{"compound": "tetragonal PbBiZrNbO₇", "space_group": "P4₁, No. 76", "method": "r2SCANh", "ε∞": 5.21, "min ω_opt(Γ) [1/cm]": 18, "highest zone-centre vibrational frequency including the LO shift [1/cm]": 850}
{"compound": "monoclinic Ba₃Nb₅O₁₄N", "space_group": "Pc, No. 7", "method": "r2SCANh, of the electrons alone, at long wavelengths", "double refraction": 0.073, "refractive index (RI)": 2.227}
{"compound": "hexagonal SnO", "space_group": "P6₃mc, No. 186", "method": "r2SCAN meta-GGA", "remark": "without LO-TO splitting", "highest-frequency Γ mode without LO–TO splitting [1/cm]": 480}
{"compound": "KNaAl2Sb8", "space_group": "P21/m", "system": "(001) surface", "method": "r2SCAN+rVV10", "E_surf [J m-2]": 0.46}
{"compound": "(02-21) rhombohedral Ta₉C₅ surface", "space_group": "R-3m, No. 166", "method": "DFT (PBEsol)", "E_surf [J m-2]": 3.26}
{"compound": "(111) monoclinic Se₅S surface", "space_group": "C2/c, No. 15", "method": "r2SCAN+rVV10", "E_surf [J m-2]": 0.25}
{"compound": "rhombohedral In₆As₄S₃", "space_group": "R3, No. 146", "system": "temperature: 300, grain: 50", "method": "Boltzmann equation in PET-MAD, on a structure that the potential relaxed and DFT didn't", "κl,avg (grain size 50 nm, 300 K, MLIP-BTE) [W m⁻¹ K⁻¹]": 1.73}
{"compound": "monoclinic LiAl₄O₅(OH)₃", "space_group": "Cm, No. 8", "method": "r2SCAN meta-GGA", "cell volume per atom [Å³ per atom]": 7.8}
{"compound": "monoclinic K₃AgAl₄O₈", "space_group": "P2₁/c, No. 14", "method": "r2SCAN+rVV10", "r2SCAN BTE mean free path Λ50 at 50% thermal conductivity accumulation at 300 K [nm]": 1.8, "τ_4ph⁻¹/τ_tot⁻¹ for heat-carrying modes (r2SCAN-BTE, T = 300 K) [%]": 13.8}
{"compound": "tetragonal Ta₄N₅", "space_group": "I4/m, No. 87", "system": "reaction: release_N2", "method": "the RPA on a reaction (on r2SCAN's orbitals, with some energies from r2SCAN)", "remark": "from its rivals", "ΔE_RPA for N₂ evolution [eV per molecule]": 1.57}
{"compound": "rhombohedral Bi₂ZnTiO₆", "space_group": "R3, No. 146", "method": "HSE06 hybrid DFT", "net magnetic moment μ [μB/atom]": 0.00}
{"compound": "NaFeS2", "space_group": "Pna21", "system": "(011) surface", "method": "r2SCAN meta-GGA", "remark": "perhaps lowered by a distortion", "E_surf [J m-2]": 0.61}
{"compound": "Mg2MnPd3Te3", "space_group": "Imm2", "method": "r2SCAN meta-GGA", "cell volume per atom [Å³ per atom]": 21.3}
{"compound": "VOF4", "space_group": "P21/m", "system": "element: O", "method": "BSE on r2SCAN", "BSE core-exciton binding energy of the first O K-edge peak [eV]": 3.6, "linear dichroism in O K-edge XAS [Mb]": 12.12}
{"compound": "Bi4Sc2In6Ga4O21", "space_group": "Cm", "method": "r2SCAN, for the best-conducting or the mean polarisation", "threshold energy for interband transitions to give ε″ = 1 (most conductive or averaged polarisation) [eV]": 2.09, "ħω_p of the lowest plasmon (most conductive polarisation or polarisation average) [eV]": 1.89}
{"compound": "Li4PdAu3", "space_group": "Im-3m", "method": "r2SCAN meta-GGA", "middle principal plasma frequency normalised by the highest": 1, "solar absorptance αs (flat surface) [%]": 20, "CIELAB a* − b*": -2.0}
{"compound": "rhombohedral HfO₂", "space_group": "R-3, No. 148", "method": "HSE06+D3", "net magnetic moment μ [μB/atom]": 0.00}
{"compound": "NbV3O6", "space_group": "R3", "system": "double counting: following, bands: r2scan, kelvin: 600, wavelength: 633", "method": "r2SCAN+DMFT at 600 K with no U on the anions", "reflectance at a wavelength of 633 nm from dynamical mean-field theory [%]": 23, "absorption coefficient at a wavelength of 633 nm from dynamical mean-field theory [per μm]": 15.2, "optical absorption edge of the insulator at α = 5 μm⁻¹ from dynamical mean-field theory [eV]": 1.1, "α_sol (200 nm film, DMFT) [%]": 81}
{"compound": "monoclinic CsZnInAs₂", "space_group": "C2/m, No. 12", "method": "HSE06+D3", "formation energy from the elements [eV atom⁻¹]": -0.47}
{"compound": "GdMnNi3Cu", "space_group": "R3m", "method": "r2SCAN meta-GGA", "net magnetic moment μ [μB/atom]": 0.35}
{"compound": "AgAl2P5", "space_group": "I-42m", "method": "MPB, on r2SCAN with the gap of HSE06", "minimum pitch between two waveguides at 1550 nm [nm]": 1100}
{"compound": "LiCa2C12As", "space_group": "P-3m1", "method": "r2SCAN meta-GGA", "density ρ [g/cc]": 2.74, "ΔE vs. competing phases [meV per atom]": 7, "cohesive energy per atom [eV atom⁻¹]": 6.52, "DOS at the Fermi level [per eV per atom]": 0.18}
{"compound": "tetragonal Li₂SrSiTe₄", "space_group": "I-42m, No. 121", "method": "r2SCAN+rVV10", "rigidity modulus [GPa]": 16, "Young's modulus [GPa]": 40}
{"compound": "(110) tetragonal KBeBAs₂ surface", "space_group": "I-4m2, No. 119", "method": "r2SCAN+rVV10", "E_surf [J m-2]": 0.31}
{"compound": "orthorhombic Ag₂CdGeS₄", "space_group": "Pmn2₁, No. 31", "method": "r2SCAN, without spin-orbit coupling, over all directions", "average electron effective mass [m_e]": 0.18}
{"compound": "monoclinic Zn₂Be₃Si₅N₁₀", "space_group": "Pc, No. 7", "method": "r2SCAN with the gap of HSE06, with independent particles", "maximum principal long-wavelength index of refraction": 2.06, "Wemple–DiDomenico oscillator energy [eV]": 10.9}
{"compound": "monoclinic MgBe₂Se₃", "space_group": "Cc, No. 9", "method": "r2SCAN meta-GGA", "cell volume per atom [Å³ per atom]": 19.9}
{"compound": "hexagonal Zn₇O₆S", "space_group": "P6₃, No. 173", "method": "an optimally tuned hybrid (PBE-based)", "optimally tuned short-range exact-exchange fraction [%]": 33.9, "spread of the WF selected for tuning [Å²]": 1.86}
{"compound": "trigonal KPrMgCdS₄", "space_group": "P3m1, No. 156", "method": "HSE06 hybrid DFT", "remark": "4f levels left out", "calculated direct gap Eg^dir [eV]": 3.18, "calculated Eg^SOC [eV]": 3.12}
{"compound": "tetragonal Cu₂PdO₃", "space_group": "P4₂/mmc, No. 131", "method": "r2SCAN+U", "maximum magnetic moment on an individual atom [μ_B]": 0.60, "magnetization [T]": 0.00, "abs(P(EF)) [%]": 0.00, "E(lowest non-FM order) − E(FM) [meV per magnetic atom]": -15}
{"compound": "OF2", "space_group": "Imm2", "system": "(110) surface", "method": "r2SCAN+rVV10", "E_surf [J m-2]": 0.08}
{"compound": "Y4Ni3Zn", "space_group": "Pmm2", "method": "r2SCAN meta-GGA", "density ρ [g/cc]": 5.95, "ΔE vs. competing phases [meV per atom]": 14, "cohesive energy per atom [eV atom⁻¹]": 4.35, "DOS at the Fermi level [per eV per atom]": 0.68}